{"compound": "tetragonal RuRbCs₂F₆", "space_group": "I4/m", "method": "optB88-vdW", "DOS within ~0.2 eV of E_F [states/eV per atom]": 0.820, "spin polarization P close to the Fermi level [%]": -99.98, "maximum local spin moment [Bohr magnetons]": 0.798}